formula  symmetry  case  functional  remark  result
HfO4Sn  #65  -  MS2  -  lowest optical phonon at the zone centre (negative if imaginary) 119.1 cm⁻¹
Ge5Si4Sn  #119  +1% uniaxial strain along [110]  DFT-LDA  -  energy relative to the unstrained cell 0.736 meV/atom; uniaxial stress, positive in tension 1.091 GPa
trihafnium tetranitride  #220  -  DFT (PBEsol)  -  lowest optical phonon at the zone centre (negative if imaginary) 57.26 cm⁻¹; mean electronic relative permittivity 6.532; long-wavelength refractive index (mean over directions) 2.556; birefringence (extraordinary less ordinary index) 0.000
BeP2SSc2  #187  -  GW (G0W0 from PBE)  -  calculated band gap 1.34 eV
Ga2Al2GeO8  C2/m  -  DFT (PBEsol)  -  hole mass (harmonic mean over directions) 2.961 m_e
lithium scandium tetrafluoride  #166  -  vdW-DF2  doubtful  hole mass (harmonic mean over directions) 2.696 m_e
GaNaTe2  #123  -  DFT (PBEsol)  doubtful  density of states within about 0.4 eV of the Fermi level 0.422 states/eV per atom
AgLi2N  #123  -  DFT (PBEsol)  -  lattice constant a 3.908 Å; lattice constant c 4.089 Å; density 3.611 g/cm³; mean distance to the nearest neighbour 1.976 Å
MoS4Sn  -  2D sheet  DFT (PBE)  -  work function 5.96 eV
In3TeSeS  Cm  -  SevenNet-0+D3(BJ) (machine-learned potential)  -  volume 30.3 Å³ per atom
CoPt3Si4  #6  +4.5% shear strain between [010] and [001]  DFT (PBEsol)  -  density of states within about 0.2 eV of the Fermi level 0.267 states/eV per atom; energy relative to the unstrained cell 10.10 meV/atom; shear stress 5.155 GPa
Ba2Ca2GdGe9  #160  -  PBE+U  -  lattice constant a 5.708 Å; lattice constant c 36.22 Å
CoMgO2  #31  -  HSE03  -  calculated band gap 2.49 eV
LaTiO2S  P4/mmm  -  PW91  -  density of states within about 0.2 eV of the Fermi level 0.408 states/eV per atom
W4Mo3N7  P3m1  -  DFT (PBEsol)  -  density of states within about 0.4 eV of the Fermi level 0.528 states/eV per atom; energy relative to the P-6m2 order with 21% unlike pairs 5.068 meV/atom
Cd2Co  #70  -  RPBE  -  magnetic moment 0.40 μB per atom
Y2GeSiO7  Cm  +0.5% biaxial strain in the (010) plane  HSE06@PBE  -  calculated smallest direct gap 6.143 eV
Co2Fe3Ni  #10  +1% biaxial strain in the (100) plane  DFT (PBE)  -  longest distance from Co to its first shell of neighbours 2.959 Å; strain normal to the (100) plane -0.782 %
BaCaTi2O6  P4mm  +1.5% biaxial strain in the (001) plane  MS2  -  hole mass (harmonic mean over directions) 1.528 m_e
S3SeW2  #31  -  PBE+D3(BJ)  -  volume 18.0 Å³ per atom
AlAsGaP  #6  -4.5% uniaxial strain along [010]  GLLB-SC  -  electron effective mass 0.32 electron masses
Pb2TiRuO6  P4/mmm  -  SevenNet-0 (machine-learned potential)  -  shear modulus (Hill average) 66.25 GPa; Young's modulus (Hill average) 175.8 GPa; elastic constant C11 264.0 GPa; elastic constant C12 131.7 GPa; elastic constant C13 124.1 GPa; elastic constant C33 237.6 GPa
Hg2SeTe  P-4m2  on the lattice of Cd2SeTe  DFT-LDA  -  lowest optical phonon at the zone centre (negative if imaginary) 13.05 cm⁻¹
C2HfZr  #166  -1.2% biaxial strain in the (0001) plane  DFT (PBEsol)  -  strain normal to the (0001) plane 0.709 %
Al3As2BSb2  #38  -  MACE-MPA-0 (machine-learned potential)  -  volume 23.5 Å³ per atom
AsMo2P  #187  on the lattice of Ta2AsP  DFT (r2SCAN)  -  density of states within about 0.2 eV of the Fermi level 0.465 states/eV per atom; mean Fermi velocity 5.351 10⁵ m/s
Ga3InN4  #156  -1.6% uniaxial strain along [0001]  DFT (PBE)  -  volume 12.7 Å³ per atom
I3Na2  #167  at 8 GPa  AM05  -  volume 27.6 Å³ per atom
InGaAsSb  R3m  +1.2% biaxial strain in the (0001) plane  DFT (PBE)  -  lattice constant a 4.437 Å; lattice constant c 21.53 Å; density 5.173 g/cm³; mean distance to the nearest neighbour 2.668 Å; shortest distance from Sb to its first shell of neighbours 2.689 Å; longest distance from Sb to its first shell of neighbours 2.796 Å
CaHf2O6Sr  #121  -1.2% biaxial strain in the (001) plane  DFT-LDA  doubtful  hole mass (harmonic mean over directions) 0.802 m_e
Ag6CrGeS8  #6  +2% biaxial strain in the (010) plane, other dimensions held  DFT (r2SCAN)  -  calculated band gap 0.29 eV
AlCoNi2  #166  -  DFT (PBEsol)  -  magnetic moment 0.53 μB per atom